At the MACE-MPA-0+D3(BJ) (machine-learned potential) level, Hg₂MgZn₃S₄Se₂ in Pm shows a formation energy from the elements of -0.7 eV/atom. At the GFN1-xTB (tight binding) level, B₄N₂PAs in P3m1 (+2.25% shear strain between [11-20] and [0001]) (remark: without LO-TO splitting) shows a top zone-centre optical mode of 965 cm⁻¹. At the AM05 level, MgCd4Se3Te2 in R3m shows a formation energy from the elements of -0.6 eV/atom. At the HLE16 level, Th3P4-type zirconium(IV) nitride (+2% biaxial strain in the (001) plane) shows a calculated bandgap of 0.8 eV. Experiment gives unstrained Zr3N4 (cubic Th3P4 type, I-43d) a band gap of 1.6 eV (direct; spectroscopy combined with theory, soft X-ray spectroscopy). At the DD-RSH-CAM level, MgCN₂ (magnesium cyanamide) in Pnma (at 6 GPa) shows a calculated minimum direct band gap of 7.223 eV. At the LDA+SOC level, Ta5Si in R-3m shows an electronic density of states near the Fermi level (within about 0.2 eV) of 0.866 states/eV per atom. At the r2SCAN+D4 level, ZnAlInO₄ in Imma (remark: doubtful) shows a harmonic average of the effective mass of holes over crystal directions of 1.363 m₀. At the r2SCAN level, Mg₆Al₂N in Fm3̄m (remark: without LO-TO splitting) shows a top zone-centre optical mode of 476 cm⁻¹.